Computed values

We ran r2SCAN+rVV10 on (Y, W)-codoped t-Hf0.5Zr0.5O2 (P42/nmc) with dopants on 6.25% and 3.12% of cation sites, respectively (cell and ions relaxed to zero stress, single Zr15Hf14Y2WO64 SQS cell) and found that its mean Bader net atomic charge on yttrium is 2.26 e, its mean Bader net atomic charge on hafnium is 2.74 e, its mean Bader net atomic charge on zirconium is 2.70 e, its mean Bader net atomic charge on tungsten is 3.09 e and its mean Bader net atomic charge on oxygen is -1.35 e.